crystal  symmetry  system  functional  remark  result
vapor-phase conversion of TaH₃Cl₂ and AlH₃ into TaH₄Cl and AlH₂Cl by exchange of ligands  -  -  collision-limit rate theory on CCSD(T)//ωB97X-D3(BJ)  not checked against measurements; no saddle was found, and the real rate may be far lower; the pair may be trapped as a complex  base-10 logarithm of an upper limit to the limiting high-pressure rate constant k∞ in cm³ molecule⁻¹ s⁻¹ at 100 °C -15.8; base-10 logarithm of an upper limit to the limiting high-pressure rate constant k∞ in cm³ molecule⁻¹ s⁻¹ at 200 °C -14.2; base-10 logarithm of an upper limit to the limiting high-pressure rate constant k∞ in cm³ molecule⁻¹ s⁻¹ at 300 °C -13.1; base-10 logarithm of an upper limit to the limiting high-pressure rate constant k∞ in cm³ molecule⁻¹ s⁻¹ at 400 °C -12.4
silicon dangling bond with back bonds to two oxygen atoms and one silicon atom near the interface of SiO₂ with Si₀.₇₅Ge₀.₂₅(110) strained to match the silicon lattice  -  1.4 Å into the amorphous SiO2 from interface 1, total charge 0, reaction: Si-H + NH3 → Si-NH2 + H2  HSE06  one path at one site in one model; an end point may not be fully relaxed; more than one step, with one saddle converged; the path dips below its start; not checked against measurements  forward activation energy 0.78 eV
low-cristobalite SiO₂(101) carrying 4.9 single (Q³) SiOH groups per 100 Å²  -  reaction O-BCl(OH)* + H2O → O-B(OH)2* + HCl (co-reactant's ligand exchange; following O-H* + BCl3 → O-BCl2* + HCl and then O-BCl2* + H2O → O-BCl(OH)* + HCl; the grafted B is bonded to one O of the surface), cell area 1.63 nm²  rev-vdW-DF2//r2SCAN+rVV10  not checked against measurements  energy of adsorption of the unreacted species (exothermic taken as negative) -0.69 eV; net energy change from isolated reactants to isolated products -0.39 eV; ΔE (separated reactants → adsorbed products, before desorption) -0.84 eV; desorption energy of the gas-phase product 0.45 eV
SiCl₄* on Si-terminated PtSi(011) (b < a < c) at a preadsorbed F coverage of 5.1 nm⁻²  -  supercell area of 1.58 nm²  rev-vdW-DF2  -  longest Cl-Si bond length in the adsorbate 2.04 Å
GaN (gallium nitride)  -  Al-H pair (Al_Ga–Hᵢ), spin magnetic moments of 1 and 0 μB in charge states 0 and -1, respectively  DD-r2SCAN  one charge is never the lowest (negative U); the pair isn't bound at some charges; such values missed their lab check  emission bandwidth at 0 K for hole capture by a center of charge -1 0.47 eV
CH₃CCHNCH₃ adsorbed on Al/Cu-terminated θ-CuAl₂ (101) slab  -  -  rev-vdW-DF2  the surface itself rearranges  Bader charge on the adsorbate (net) -1.26 e; adsorbate-induced work function change, one adsorbate per 1.41 nm² -0.55 eV; largest harmonic frequency of the adsorbed species 3008 cm-1
the gas-phase dissociative ionization e⁻ + GeF4(NH3) → GeF3(NH3)⁺ + F + 2 e⁻  -  -  CCSD(T)//ωB97X-D3(BJ)  not checked against measurements  thermochemical onset at 0 K 12.32 eV
(0001)-oriented wurtzite-phase ZnO, surface-hydroxylated to 5.6 bridging OH groups/nm²  -  surface Zn atom (bonded to 4 O; 1.3 Å below the adsorbate-free surface's top heavy atom; one of 2 alike) beside the adsorbed product of the step OH* + H2S → SH* + H2O, surface concentration Γ = 0.92 nm⁻²  r2SCAN on r2SCAN+rVV10 geometries  the slab has an unscreened polarization field; the product may have lower forms  ground-state Bader charge of Zn 1.28 e; Bader charge on Zn in the core-hole state, including the charge of the hole 1.84 e
bare rutile GeO₂(110) slab  -  etch step SOCl2(g) → Cl (on 1 Ge) + SOCl (on 1 Ge and 1 O) (SOCl2 breaking its S-Cl bond), cell area 1.07 nm²  RPBE//r2SCAN+rVV10  not checked against measurements; sensitive to the slab's thickness  adsorption energy of the pre-reaction complex (negative if exothermic) 0.33 eV; E(product) − E(separated reactants) -0.01 eV
single Ir interstitial in H-free a-SiOC containing 9% C  -  q = 0, mean over supercells  HSE06 on r2SCAN geometries  not checked against measurements; the glass is a bond-switching model  diffusion barrier for 10 Å of travel starting at the global-minimum site 2.49 eV
Sr/Ti co-doped rocksalt GaN with 4.17% Sr and 4.17% Ti on the cation sites  -  σ = 0, single SQS configuration, Ga₄₄Sr₂Ti₂N₄₈  r2SCAN+rVV10  -  effective coordination number around N 5.7; d_mean(N), bond length 2.112 Å
zinc blende AlN with Ti on 2.08% of the cation sites and C on 2.08% of the anion sites  -  stress-free, one quasi-random Al47TiCN47 cell  r2SCAN  not checked against measurements  total energy difference with respect to the wurtzite phase 50.0 meV per formula unit
Pd on Ti's site in amorphous TiB2  -  mean over sites  r2SCAN  a learned potential made the glass  net atomic charge of Pd from Bader analysis -0.33 e; QTAIM atomic volume of Pd 15.8 Å3; magnetic moment of Pd 0 μB; nearest-neighbour distance from Pd 2.21 Å
hydroxylated (0001) surface of hexagonal La₂O₃ with 10.0 OH groups per nm²  -  O atom (in C4H13N2OTi; bonded to H and Ti; accepting an H bond from O) of the adsorbed product of the step O-Ti(NMe2)3* + H2O → O-Ti(NMe2)2(OH)* + HNMe2 (earlier: Ti(NMe2)4 binds at O-H and loses NMe2 as HNMe2), surface concentration Γ = 0.83 nm⁻²  r2SCAN ΔSCF on r2SCAN+rVV10 geometries  its lab check passed, but had no case like this; one of several forms of this termination; the surface is metastable, as it has a lower form; the substrate's O line converged slowly; the product may have lower forms  O 1s CLS in the initial-state approximation, relative to the substrate peak 1.41 eV
initially unpassivated copper (100) surface with sulfur adsorbed to an areal density of 15.8 atoms/nm²  -  reaction 1/2 S2(g) → S(surface), 1.01 nm² supercell  r2SCAN+rVV10  this method missed its lab check; a rebuilt layer, which a real surface needn't reach  average reaction energy from zero to this coverage -1.72 eV; avg. reaction energy, initial coverage 11.8 nm⁻², final coverage as stated -1.39 eV
the reaction SiH3Cl* → SiH2Cl* + H* on Si-terminated tetragonal MoSi2(112) precovered with 3.6 (Cp) per nm²  -  1.65 nm² cell  harmonic transition-state theory on RPBE//rev-vdW-DF2  the layer rearranges into a higher form than its reference, and a lower one may exist; the search may have missed a lower arrangement of the layer  log10 of the reverse rate constant in s⁻¹ at 300 °C, per site at unit coverages 5.1; log10(reaction probability per collision from the gas) at 300 °C, site blocking by the layer ignored -18.0
trivalent germanium center (three Ge-Ge back bonds) plus added fluorine near the (001) Ge/GeO₂ boundary  -  1.4 Å from interface 2 on the Ge side  HSE06  one site in one model; shallow levels aren't counted; a lower structure may be missing  q for all EF within the Ge band gap 0.00 e
dissociation of adsorbed (CH₃)₂NNH₂ into adsorbed CH₃N(CH₂)NH₂ and H on CO-precovered Ru(0001) (9.8 CO per nm²)  -  supercell area of 1.02 nm²  harmonic transition-state theory on optB88-vdW//rev-vdW-DF2  the same calculation in rev-vdW-DF2 missed its lab check on clean surfaces' barriers; the layer rearranges into a higher form than its reference, and a lower one may exist; may be too fast, as any rise to the separated fragments isn't counted  log10 kf(200 °C) in s⁻¹ 5.9; log10 kf(300 °C) in s⁻¹ 7.1; log10 kf(400 °C) in s⁻¹ 8.0
HfO2  Pca21  La on Hf's site next to La on Hf's site, charge -1, spin 1/2, about C1 symmetry, nucleus: La with 8 O at 2.21 to 3.02 Å, part of the defect, 4.72 Å from the atom with the most spin  DD-PBE0 on HSE06 geometries  this charge is never the stable one; the defect's images may have set the spin's place; the electron may be partly the host's own  Voronoi spin population of the atom 0.009 electrons
GaAs (gallium arsenide)  -  Si-vacancy pair (Si_As–V_As), charge -1, spin 1/2, about C1 symmetry, nucleus: As with 4 Ga at 2.44 to 2.48 Å, 2.48 Å from the atom with the most spin  HSE06  this charge is never the stable one; the isotropic part lacks core polarization; in a test radical the isotropic part was over 25% off the all-electron value  Fermi contact hyperfine constant of ⁷⁵As 119 MHz; axial hyperfine interaction parameter b for ⁷⁵As (where A∥ = a + 2b) 17.9 MHz
distorted, bare (100) slab of cubic TaN  -  Cl atom (bonded to Mo, and to Ta of the surface; Cl-Mo 2.52 Å, Cl-surface Ta 2.46 Å; one of 2 alike) of intact adsorbed MoCl5, surface concentration Γ = 0.65 nm⁻²  r2SCAN ΔSCF on r2SCAN+rVV10 geometries  not checked against measurements; the thin slab distorts; the surface is metastable, as it has a lower form; may be in another magnetic state; the slab is probably too thin, so it may be 0.4 eV off  Cl 2p3/2 BE shift (after adding the work function of the surface without adsorbates, reference: Cl attached to H in HCl vapor) -5.12 eV; Cl 2p3/2 BE shift, initial-state part (adsorbate-free surface WF added, reference: Cl bonded to H in gas-phase HCl) -1.25 eV; Cl 2p3/2 BE shift due to final-state effects, referenced to Cl bound to H in HCl vapor (WF of the adsorbate-free surface added to the BE) -3.87 eV
an O vacancy with added 2 F near the interface of HfO2 on Ge(001)  -  0.4 Å into the amorphous HfO2 from interface 1, the upper (001) face of Ge against HfO2  r2SCAN  one site in one model; includes a wider rearrangement of the stack; not checked against measurements  total binding energy with respect to 2 isolated F atoms (positive = stable), with the charge state held at 0 10.45 eV; total binding energy with respect to 2 isolated F atoms (positive = stable), with the charge state held at -1 10.57 eV; total binding energy with respect to 2 isolated F atoms (positive = stable), with the charge state held at -2 10.42 eV; binding energy w.r.t. 2 gas-phase F atoms (positive when bound), Fermi level at the valence band edge of Ge 10.45 eV; binding energy relative to 2 free F atoms (positive if bound), Fermi level at mid-gap of Ge 10.45 eV; E_bind (positive = bound) referenced to 2 F atoms in vacuum, EF = EC of Ge 10.45 eV
amorphous InGaO_x (In/Ga = 1/2)  -  Ga atom (bonded to 5 O; 3.33 Å from the defect) (the higher in coupling of 2 such) at interstitial H (charge +1; as a hydroxyl; nearest metals Ga at 2.3 Å, Ga at 2.5 Å, Ga at 2.6 Å, In at 2.8 Å and In at 2.9 Å)  r2SCAN  such values missed their lab check; a learned potential made the glass  ⁷¹Ga quadrupole coupling constant (C_Q) -9.2 MHz; electric field gradient asymmetry parameter 0.36
4H-SiC(0001) that is otherwise covered with H  -  reaction H(g) + NH2* → NH* + H2(g) (abstraction by a radical) at a surface Si atom, with an H-terminated Si neighbour, 0.98 nm² supercell  r2SCAN+rVV10  not checked against measurements  precursor-state adsorption energy before reaction (negative = bound) -0.09 eV; reaction energy ΔE, separated reactants → adsorbed products (before desorption) 0.25 eV; desorption energy of the gaseous product 0.04 eV